According to r²SCAN+rVV10, Th_i× in Rb2CaThSe4 in P2/m (calculated in a cell of 32 atoms) (remark: doubtful: the moment doesn't fit the electron count, so bands are partly filled on this k-mesh) has a net magnetic moment of the simulation cell (spin only) of 1.861 μB and a largest on-site spin moment of 0.276 μB.
At the r²SCAN+rVV10 level, Fe_Mn in a sheet of MnS2 (Fe doping level: 25%) shows a net magnetic moment of the simulation cell (spin only) of 10.91 μB and a largest on-site spin moment of 3.024 μB.
At the PBEsol level, Sn_Ge in GeCu2O4 in C2/c (1 out of 4) (remark: doubtful: it relaxed to a cell whose proportions differ from the given one's by over 8%) shows a net magnetic moment of the simulation cell (spin only) of 0.000 μB and a largest on-site spin moment of 0.554 μB.
According to rMGGAC, V_At× in MgH4O2At2 in C2/m (calculated in a cell of 36 atoms) has a net magnetic moment of the simulation cell (spin only) of 1.006 μB and a largest on-site spin moment of 0.095 μB.
According to PBEsol+SOC, Si_As in Ca4AsS2Cl in I4/mmm (1 out of 4) has a net magnetic moment of the simulation cell (spin only) of 0.999 μB, a largest on-site spin moment of 0.201 μB and a largest absolute orbital contribution to an atom's magnetic moment of 0.000 μB.
According to DD-PBE0, Sb_Se (site 2 of 5) in Cd8S3Se5 in P3m1 (1 out of 15) (remark: doubtful: the k-mesh, or the interpolation on it, may be too coarse) has a net magnetic moment of the simulation cell (spin only) of 0.000 μB and a largest on-site spin moment of 0.000 μB.
According to PBEsol, V_Ga× (site 2 of 3) in Ga3AlN4 in R3m (calculated in a cell of 32 atoms) has a net magnetic moment of the simulation cell (spin only) of 2.99 μB and a largest on-site spin moment of 0.548 μB.
According to LDA, Te_Cl in Sb4O5Cl2 in P21/c (1 out of 8) has a net magnetic moment of the simulation cell (spin only) of 0.999 μB and a largest on-site spin moment of 0.235 μB.
According to r2SCAN, a neutral O vacancy (site 1 of 2) in BaSr2Ti3O9 in P-3m1 (30-atom cell) (remark: doubtful: the moment doesn't fit the electron count, so bands are partly filled on this k-mesh) has a net magnetic moment of the simulation cell (spin only) of 1.202 μB and a largest on-site spin moment of 0.169 μB.
At the r²SCAN+D3(BJ) level, Cr_Ga (site 1 of 2) in 2H epsilon-GaSe (1 out of 16) (remark: doubtful: the moment doesn't fit the electron count, so bands are partly filled on this k-mesh) shows a net magnetic moment of the simulation cell (spin only) of 3.107 μB and a largest on-site spin moment of 3.360 μB.
At the PBEsol level, Au_Cd (site 2 of 2) in Cd5HgSe6 in P31m (1 out of 15) (remark: doubtful) shows a net magnetic moment of the simulation cell (spin only) of 0.264 μB and a largest on-site spin moment of 0.051 μB.
According to r2SCAN, V_Co× in CoCu6Al in P4/mmm (calculated in a cell of 32 atoms) (remark: doubtful) has a net magnetic moment of the simulation cell (spin only) of 1.477 μB.
According to PBEsol+U, Fe_Nb in monoclinic wolframite ScNbO4 (1 out of 4) has a net magnetic moment of the simulation cell (spin only) of 3 μB and a largest on-site spin moment of 2.699 μB.
According to r2SCAN, Pb substituting for Bi (site 2 of 2) in SrBi2HfO6 in R3 (1 in 6) has a net magnetic moment of the simulation cell (spin only) of 1 μB and a largest on-site spin moment of 0.169 μB.
According to PBEsol, Sb_Te (next to 2 Ba and 2 La) in BaLa2Te4 in Cmcm (1 out of 16) has a net magnetic moment of the simulation cell (spin only) of 1 μB and a largest on-site spin moment of 0.429 μB.
At the r2SCAN level, Pd substituting for Ni in Ni2SiO4 in Fd-3m (1 in 8) (remark: doubtful) shows a net magnetic moment of the simulation cell (spin only) of 16 μB.
At the PBEsol+D3(BJ) level, Au_Zn (3-fold site) in CdZnSiO4 in Cm (1 out of 4) shows a net magnetic moment of the simulation cell (spin only) of 0.931 μB and a largest on-site spin moment of 0.382 μB.
According to PBEsol, V_Ca× in CaMg2S3 in P-3m1 (calculated in a cell of 24 atoms) (remark: doubtful: the moment doesn't fit the electron count, so bands are partly filled on this k-mesh) has a net magnetic moment of the simulation cell (spin only) of 1.288 μB and a largest on-site spin moment of 0.130 μB.
At the LDA level, Te_Cu in chalcopyrite CuBS2 (1 out of 8) (remark: doubtful) shows a net magnetic moment of the simulation cell (spin only) of 0.240 μB and a largest on-site spin moment of 0.109 μB.
At the mBEEF level, Cu substituting for V in Sr3V2O8 in R-3m (1 in 4) shows a net magnetic moment of the simulation cell (spin only) of 2.001 μB and a largest on-site spin moment of 0.689 μB.
According to MS0, Pb substituting for Nb in TiTaNb2Co8 in P-4m2 (1 in 4) (remark: doubtful) has a net magnetic moment of the simulation cell (spin only) of 19.06 μB.
At the r2SCAN level, Fe_Ti in V2Ti2O7 in C2/m (1 out of 6) shows a net magnetic moment of the simulation cell (spin only) of 16 μB and a largest on-site spin moment of 3.767 μB.
According to r2SCAN, V_Ga× in MgGaSnN3 in Cc (calculated in a cell of 36 atoms) has a net magnetic moment of the simulation cell (spin only) of 3 μB and a largest on-site spin moment of 0.701 μB.
At the r2SCAN level, V_Zn× in MgCd2ZnO4 in P1 (calculated in a cell of 32 atoms) shows a net magnetic moment of the simulation cell (spin only) of 1.999 μB and a largest on-site spin moment of 0.316 μB.
According to r2SCAN, Zr_Ti in ReO3-type TiF3 (1 out of 8) has a net magnetic moment of the simulation cell (spin only) of 8 μB and a largest on-site spin moment of 0.941 μB.
According to r2SCAN, Zr_Nb in double perovskite Sr2InNbO6 in P21/c (1 out of 4) has a net magnetic moment of the simulation cell (spin only) of 1 μB and a largest on-site spin moment of 0.105 μB.
At the PBEsol level, V_Al× (site 6 of 6) in Al3NP2 in P3m1 (calculated in a cell of 48 atoms) (remark: doubtful: the moment doesn't fit the electron count, so bands are partly filled on this k-mesh) shows a net magnetic moment of the simulation cell (spin only) of 1.833 μB and a largest on-site spin moment of 0.353 μB.
At the HSE12 level, Co_Ag in hexagonal AgNiO2 in P63/mmc (1 out of 8) shows a net magnetic moment of the simulation cell (spin only) of 12 μB and a largest on-site spin moment of 2.373 μB.
According to PBEsol, N_O (site 1 of 3) in B-V2O5 in C2/c (N doping level: 5%) has a net magnetic moment of the simulation cell (spin only) of 1 μB and a largest on-site spin moment of 0.540 μB.
According to r²SCAN+D3(BJ)-ATM, Sr3V2AsO7 in Cm (middle pair) has a net magnetic moment of the simulation cell (spin only) of 2 μB and a largest on-site spin moment of 0.519 μB.
According to mTASK, Se_N (site 1 of 4) in Sr2TaN3 in C2/c (1 out of 12) has a net magnetic moment of the simulation cell (spin only) of 1.001 μB and a largest on-site spin moment of 0.366 μB.
According to r2SCAN, Na_Ca in ilmenite-type CaSnO3 (1 out of 8) has a net magnetic moment of the simulation cell (spin only) of 1 μB and a largest on-site spin moment of 0.088 μB.